{"formula": "C11H9Cl2N3O", "sg": "#2", "xc": "r2SCAN+rVV10", "effective electron mass at 8° to the [1−11] direction [m_e]": 5.3}
{"formula": "YNpGe2O8", "sg": "#119", "xc": "r2SCAN meta-GGA", "mn* parallel to the (001) plane [m_e]": 2.6, "effective electron mass in the c direction [m_e]": 7.6}